Calculated properties

Q: What does PET-MAD-S 1.6 (machine-learned potential) give for As substituting for Te (next to 3 W) in WMoTe4 [P-6m2] (1 in 16) (remark: doubtful: it includes the strain energy of another functional's geometry)?
A: The substitution energy is 0.17 eV.

Q: What does WC give for B substituting for F in Ag2F [P-3m1] (1 in 9) (remark: doubtful: it includes the strain energy of another functional's geometry)?
A: The substitution energy is 5.08 eV.

Task: estimate the SevenNet-0 (machine-learned potential) result for Sc on the Mo site (site 2 of 2) in VMo3S8 [Imm2] (on 1 of 6 sublattice sites) (remark: doubtful: it includes the strain energy of another functional's geometry).
Answer: substitution energy -0.33 eV

Q: What does DFT-PBEsol give for Sn on the Ga site (site 2 of 2) in Al3Ga2InP6 [Cm] (on 1 of 6 sublattice sites) (remark: doubtful)?
A: The substitution energy is 1.46 eV.

Q: What does DFT-PBE give for Li on the Mg site in Ni3Mg3As4 [R3m] (on 1 of 9 sublattice sites) (remark: doubtful: it includes the strain energy of another functional's geometry)?
A: The substitution energy is -0.19 eV.

Task: estimate the RPBE result for Fe on the Co site (site 2 of 2) in NiCo3Si8 [Fmmm] (on 1 of 6 sublattice sites) (remark: doubtful: it includes the strain energy of another functional's geometry).
Answer: substitution energy 0.59 eV

Task: estimate the PBEsol+D3 result for P on the C site in 3C-silicon carbide (on 1 of 16 sublattice sites) (remark: doubtful: it includes the strain energy of another functional's geometry).
Answer: substitution energy 1.81 eV

Q: What does PBE+D3(BJ) give for N on the O site (site 3 of 3) in antimony pentoxide (Sb2O5) [Cmcm] (on 1 of 30 sublattice sites)?
A: The substitution energy is 4.08 eV.

Task: estimate the DFT-r2SCAN result for Se on the N site (site 3 of 4) in Si2GeN4 [P21/m] (on 1 of 16 sublattice sites) (remark: doubtful: it includes the strain energy of another functional's geometry).
Answer: substitution energy 5.28 eV

Task: estimate the optB88-vdW result for Pt on the Ru site in RuGe [Pm-3m] (on 1 of 16 sublattice sites) (remark: doubtful: it includes the strain energy of another functional's geometry).
Answer: substitution energy 0.12 eV

Q: What does r²SCAN+D3(BJ)-ATM give for Ga on the Ge site in A15 V3Ge (on 1 of 8 sublattice sites)?
A: The substitution energy is 0.74 eV.

Q: What does DFT-r2SCAN give for Hf on the Y site in CaCu5-type Ni5Y (on 1 of 6 sublattice sites) (remark: doubtful: it includes the strain energy of another functional's geometry)?
A: The substitution energy is 0.24 eV.

Q: What does PET-OMAD-S (machine-learned potential) give for Ge on the Ga site in gallium antimonide (GaSb) [P3m1] (on 1 of 18 sublattice sites)?
A: The substitution energy is 0.56 eV.

Task: estimate the r²SCAN+rVV10 result for Cd on the Al site (site 7 of 7) in Os4Al13 [P-1] (on 1 of 26 sublattice sites) (remark: doubtful: it includes the strain energy of another functional's geometry).
Answer: substitution energy 1.69 eV

Q: What does PET-OMat-S (machine-learned potential) give for Cu on the Ni site in rammelsbergite (nickel diarsenide) (on 1 of 8 sublattice sites)?
A: The substitution energy is 1.13 eV.

Task: estimate the DFT (LDA) result for Sb on the Ge site in GeBi2Se4 [R3m] (on 1 of 4 sublattice sites) (remark: doubtful: it includes the strain energy of another functional's geometry).
Answer: substitution energy 0.11 eV

Task: estimate the PET-MAD-S 1.6 (machine-learned potential) result for Ga on the Ge site in GST124 (GeSb2Te4) [R-3m] (on 1 of 4 sublattice sites).
Answer: substitution energy -0.57 eV

Q: What does DFT-r2SCAN give for Ga on the Co site in Ni3CoO4 [Cmmm] (on 1 of 4 sublattice sites) (remark: doubtful: it includes the strain energy of another functional's geometry)?
A: The substitution energy is -1.88 eV.

Q: What does DFT-r2SCAN give for O substituting for F in rutile MgF2 [P42/mnm] (1 in 16)?
A: The substitution energy is 3.96 eV.

Task: estimate the MACE-MPA-0 (machine-learned potential) result for Pt on a lattice site in iron (Fe) [I4/mmm] (on 1 of 32 sublattice sites) (remark: doubtful).
Answer: substitution energy -0.27 eV

Task: estimate the PET-MAD-S 1.6 (machine-learned potential) result for Al on the Cd site in HgCdS2 [R3m] (on 1 of 7 sublattice sites).
Answer: substitution energy -1.14 eV

Task: estimate the MACE-MPA-0+D3(BJ) (machine-learned potential) result for In on the Zn site in ZnHgTe2 [R3m] (on 1 of 7 sublattice sites).
Answer: substitution energy 0.53 eV

Q: What does PBE+D3 give for Pb on the In site (next to 3 As and 1 P) in In2PAs [R3m] (+3% (0001) biaxial strain ({111} of the parent cubic lattice), 1 out of 14 replaced) (remark: doubtful: it includes the strain energy of another functional's geometry)?
A: The substitution energy is 0.84 eV.

Task: estimate the DFT (LDA) result for Zn on the Al site (site 2 of 2) in Al2In3PAs4 [Cm] (on 1 of 6 sublattice sites) (remark: doubtful: it includes the strain energy of another functional's geometry).
Answer: substitution energy 1.06 eV